aluminum nitride (AlN), Sc(Al)–Ti(Al), charge -1, spin 1, about Cs symmetry, nucleus: Ti with 4 N at 2.03 to 2.22 Å, part of the defect and with the most spin | PBEsol on HSE06 geometries (remark: transition-metal guests' couplings missed their lab check; the orbital term is left out, and may be large) | axial ⁴⁷Ti hyperfine coupling b (A∥ = a + 2b) -4.43 MHz